Simulation summary

HSEsol predicts that triclinic Zr2Mo6S15Cl (P1) has a D(E) averaged from about 0.4 eV below to about 0.4 eV above EF of 0.149 states/eV per atom.
HSE gives trigonal W3MoCrN5 (P3m1) (remark: doubtful: the cell's symmetry or starting geometry may have kept it from a lower structure) a D(E) averaged from about 0.4 eV below to about 0.4 eV above EF of 0.511 states/eV per atom.
SCAN gives trigonal Ta3NbW8 (P3m1) a D(E) averaged from about 0.4 eV below to about 0.4 eV above EF of 0.473 states/eV per atom.
r²SCAN gives cubic Laves phase LaAl2 a D(E) averaged from about 0.4 eV below to about 0.4 eV above EF of 0.512 states/eV per atom.
r²SCAN predicts that the neutral carbon vacancy (VC) in hexagonal Hf4AuC2S (P-6m2) (32-atom cell) has a D(E) averaged from about 0.4 eV below to about 0.4 eV above EF of 0.427 states/eV per atom.
r2SCAN+SOC predicts that neutral antisite magnesium on the tin sublattice (MgSn) in tetragonal MgZr2Sn (I4/mmm) (36-atom cell) has a D(E) averaged from about 0.4 eV below to about 0.4 eV above EF of 0.696 states/eV per atom.
mBEEF predicts that a neutral interstitial hydrogen atom (H_i) in tetragonal La2Ir4ZnGe3 (P-4m2) (30-atom cell) has a D(E) averaged from about 0.4 eV below to about 0.4 eV above EF of 0.499 states/eV per atom.
GGA-PBEsol predicts that tetragonal Cr6MnFe (P4/mmm) (remark: doubtful) has a D(E) averaged from about 0.4 eV below to about 0.4 eV above EF of 1.161 states/eV per atom, a spin polarization near the Fermi level of 27.14 % and a maximum local spin moment of 1.291 Bohr magnetons.
r2SCAN+rVV10+SOC predicts that Ti3In (P4/mmm) has a D(E) averaged from about 0.4 eV below to about 0.4 eV above EF of 1.281 states/eV per atom.
optB88-vdW predicts that cadmium at the indium position (CdIn) in hexagonal In2Se (P63/mmc) (1 in 16) has a D(E) averaged from about 0.4 eV below to about 0.4 eV above EF of 0.192 states/eV per atom.
r²SCAN predicts that zirconium at the titanium position (ZrTi) in tetragonal Ti2Mo (I4/mmm) (1 in 18) has a D(E) averaged from about 0.4 eV below to about 0.4 eV above EF of 1.349 states/eV per atom.
r2SCAN+D3(BJ) predicts that In substituting for Ag in Ag (Fm-3m) (1 in 27) (remark: doubtful) has a D(E) averaged from about 0.4 eV below to about 0.4 eV above EF of 0.304 states/eV per atom.